Computed values

Formula; Space group; System; Method; Remark; Result
CuPdSbS3; P2_12_12_1, No. 19; temperature: 300, mass of: Pd, mass: 58.7; Boltzmann equation in r2SCAN, with Pd's mass set to 58.7; -; "r2SCAN Boltzmann-transport lattice thermal conductivity κ_lat at room temperature, averaged over x, y and z, with the mass of one element artificially changed 3.19 W/(m·K); phonon thermal conductivity κph in the highest-κ direction at room temperature, from the Boltzmann equation with r2SCAN and a modified mass for one element 4.34 W/(m·K); lattice thermal conductivity along the least conductive direction at room temperature (BTE, r2SCAN, one element's atomic mass modified) 2.55 W/(m·K); κL,max/κL,min at room temperature (r²SCAN, BTE, mass of one element modified) 1.70; mean phonon thermal conductivity of the isotopically pure crystal at room temperature from the Boltzmann transport equation in r2SCAN, with the mass of one element altered 3.23 W/(m·K); mean relative phonon linewidth at room temperature (BTE, r2SCAN, one element's mass changed) 1.79 %"
ZnBeSi2N4; Pc, No. 7; temperature: 300, grain: 50, mass of: Zn, mass: 28.0; Boltzmann equation in r2SCAN, with Zn's mass set to 28; -; "r2SCAN Boltzmann-transport lattice thermal conductivity κ_lat at room temperature, averaged over x, y and z, with the mass of one element artificially changed 55.42 W/(m·K); phonon thermal conductivity κph in the highest-κ direction at room temperature, from the Boltzmann equation with r2SCAN and a modified mass for one element 64.21 W/(m·K); lattice thermal conductivity along the least conductive direction at room temperature (BTE, r2SCAN, one element's atomic mass modified) 48.78 W/(m·K); κL,max/κL,min at room temperature (r²SCAN, BTE, mass of one element modified) 1.32; mean phonon thermal conductivity of the isotopically pure crystal at room temperature from the Boltzmann transport equation in r2SCAN, with the mass of one element altered 56.91 W/(m·K); mean relative phonon linewidth at room temperature (BTE, r2SCAN, one element's mass changed) 0.41 %"
LiMnHfSe4; Imma, No. 74; temperature: 300, mass of: Hf, mass: 54.9; Boltzmann equation in r2SCAN, with Hf's mass set to 54.9; without scattering by spins; "r2SCAN Boltzmann-transport lattice thermal conductivity κ_lat at room temperature, averaged over x, y and z, with the mass of one element artificially changed 2.13 W/(m·K); phonon thermal conductivity κph in the highest-κ direction at room temperature, from the Boltzmann equation with r2SCAN and a modified mass for one element 3.13 W/(m·K); lattice thermal conductivity along the least conductive direction at room temperature (BTE, r2SCAN, one element's atomic mass modified) 1.45 W/(m·K); κL,max/κL,min at room temperature (r²SCAN, BTE, mass of one element modified) 2.16; mean phonon thermal conductivity of the isotopically pure crystal at room temperature from the Boltzmann transport equation in r2SCAN, with the mass of one element altered 2.15 W/(m·K); a-axis lattice thermal conductivity κ_lat at room temperature with mass substitution on one element (r2SCAN, phonon BTE) 1.81 W/(m·K)"
GaAlSb2; R3m, No. 160; temperature: 300, mass of: Sb, mass: 74.9; Boltzmann equation in r2SCAN, with Sb's mass set to 74.9; -; "r2SCAN Boltzmann-transport lattice thermal conductivity κ_lat at room temperature, averaged over x, y and z, with the mass of one element artificially changed 31.82 W/(m·K); phonon thermal conductivity κph in the highest-κ direction at room temperature, from the Boltzmann equation with r2SCAN and a modified mass for one element 33.86 W/(m·K); lattice thermal conductivity along the least conductive direction at room temperature (BTE, r2SCAN, one element's atomic mass modified) 27.74 W/(m·K); κL,max/κL,min at room temperature (r²SCAN, BTE, mass of one element modified) 1.22; mean phonon thermal conductivity of the isotopically pure crystal at room temperature from the Boltzmann transport equation in r2SCAN, with the mass of one element altered 32.52 W/(m·K); mean relative phonon linewidth at room temperature (BTE, r2SCAN, one element's mass changed) 0.42 %"
NaSb3O4Cl2; Amm2; temperature: 300, mass of: Cl, mass: 127.0; Boltzmann equation in r2SCAN+rVV10, with Cl's mass set to 127; -; "r2SCAN Boltzmann-transport lattice thermal conductivity κ_lat at room temperature, averaged over x, y and z, with the mass of one element artificially changed 2.49 W/(m·K); phonon thermal conductivity κph in the highest-κ direction at room temperature, from the Boltzmann equation with r2SCAN and a modified mass for one element 3.12 W/(m·K); lattice thermal conductivity along the least conductive direction at room temperature (BTE, r2SCAN, one element's atomic mass modified) 1.28 W/(m·K); κL,max/κL,min at room temperature (r²SCAN, BTE, mass of one element modified) 2.44; mean phonon thermal conductivity of the isotopically pure crystal at room temperature from the Boltzmann transport equation in r2SCAN, with the mass of one element altered 2.53 W/(m·K); mean relative phonon linewidth at room temperature (BTE, r2SCAN, one element's mass changed) 4.00 %"
Mg4Se3S; R3m, No. 160; temperature: 300, mass of: Mg, mass: 87.6; Boltzmann equation in r2SCAN+rVV10, with Mg's mass set to 87.6; -; "r2SCAN Boltzmann-transport lattice thermal conductivity κ_lat at room temperature, averaged over x, y and z, with the mass of one element artificially changed 11.32 W/(m·K); phonon thermal conductivity κph in the highest-κ direction at room temperature, from the Boltzmann equation with r2SCAN and a modified mass for one element 12.00 W/(m·K); lattice thermal conductivity along the least conductive direction at room temperature (BTE, r2SCAN, one element's atomic mass modified) 9.96 W/(m·K); κL,max/κL,min at room temperature (r²SCAN, BTE, mass of one element modified) 1.20; mean phonon thermal conductivity of the isotopically pure crystal at room temperature from the Boltzmann transport equation in r2SCAN, with the mass of one element altered 11.98 W/(m·K); mean relative phonon linewidth at room temperature (BTE, r2SCAN, one element's mass changed) 1.10 %"
KLiTe; P4/nmm, No. 129; temperature: 300, mass of: Li, mass: 24.3; Boltzmann equation in r2SCAN, with Li's mass set to 24.3; -; "r2SCAN Boltzmann-transport lattice thermal conductivity κ_lat at room temperature, averaged over x, y and z, with the mass of one element artificially changed 1.68 W/(m·K); phonon thermal conductivity κph in the highest-κ direction at room temperature, from the Boltzmann equation with r2SCAN and a modified mass for one element 1.95 W/(m·K); lattice thermal conductivity along the least conductive direction at room temperature (BTE, r2SCAN, one element's atomic mass modified) 1.13 W/(m·K); κL,max/κL,min at room temperature (r²SCAN, BTE, mass of one element modified) 1.73; mean phonon thermal conductivity of the isotopically pure crystal at room temperature from the Boltzmann transport equation in r2SCAN, with the mass of one element altered 1.70 W/(m·K); mean relative phonon linewidth at room temperature (BTE, r2SCAN, one element's mass changed) 2.48 %"
Sc4C3; I-43d, No. 220; temperature: 300, grain: 50, mass of: C, mass: 3.0; Boltzmann equation in r2SCAN, with C's mass set to 3; -; "r2SCAN Boltzmann-transport lattice thermal conductivity κ_lat at room temperature, averaged over x, y and z, with the mass of one element artificially changed 20.91 W/(m·K); phonon thermal conductivity κph in the highest-κ direction at room temperature, from the Boltzmann equation with r2SCAN and a modified mass for one element 20.91 W/(m·K); lattice thermal conductivity along the least conductive direction at room temperature (BTE, r2SCAN, one element's atomic mass modified) 20.91 W/(m·K); κL,max/κL,min at room temperature (r²SCAN, BTE, mass of one element modified) 1.00; mean phonon thermal conductivity of the isotopically pure crystal at room temperature from the Boltzmann transport equation in r2SCAN, with the mass of one element altered 21.10 W/(m·K); mean relative phonon linewidth at room temperature (BTE, r2SCAN, one element's mass changed) 0.67 %"